We ran HSE06 on r2SCAN geometries on a Ga atom (bonded to 5 O at 1.84 to 2.25 Å) in a-In-Ga-O (cation ratio In:Ga = 1:2) (defect-free, quenched sample 7) (remark: such values missed their lab check; a learned potential made the glass) and found that its ⁷¹Ga QCC (C_Q) is 18.5 MHz.

When a Ga atom (bonded to 5 O at 1.84 to 2.11 Å) in amorphous mixed oxide of indium, gallium and zinc in the atomic proportions 2:3:1 (defect-free, quenched sample 5) is calculated with HSE06 on r2SCAN geometries (remark: such values missed their lab check; a learned potential made the glass; the sign means little, as η is near 1), the ⁷¹Ga QCC (C_Q) is 6.3 MHz.

We ran HSE06 on r2SCAN geometries on a Ga atom (bonded to 5 O; 3.31 Å from the defect) at an O vacancy holding one H (charge +1; as H on metal; the missing O was bonded to 3 Ga; nearest metals Ga at 1.7 Å, Ga at 2.3 Å, Ga at 2.5 Å, Ga at 2.9 Å and Ga at 3.3 Å) in a-Ga-Zn-O (cation ratio Ga:Zn = 5:1) (remark: such values missed their lab check; a learned potential made the glass) and found that its ⁷¹Ga QCC (C_Q) is 15.1 MHz.

We ran LAK on r2SCAN geometries on a Ga atom (bonded to 4 O and 1 H; to 4 O without the defect; 2.16 Å from the defect) at interstitial H (charge -1; as H on metal; nearest metals Ga at 1.8 Å, In at 1.9 Å, Ga at 2.2 Å, Ga at 3.2 Å and Ga at 3.3 Å) in amorphous mixed oxide of indium, gallium and zinc in the atomic proportions 1:4:1 (remark: such values missed their lab check; a learned potential made the glass; usually not the lowest form at this charge; includes a lasting rearrangement of the glass) and found that its ⁷¹Ga QCC (C_Q) is -11.0 MHz.